optB88-vdW gives an isolated sheet of InSb3SeTe5 (No. 6) (layer count 1) (remark: doubtful) an electron affinity of 4.87 eV.
DFT (PBE) gives the MgZnHgTe3 (100) surface (No. 44) (4.5 Å thick) an electron affinity of 3.00 eV.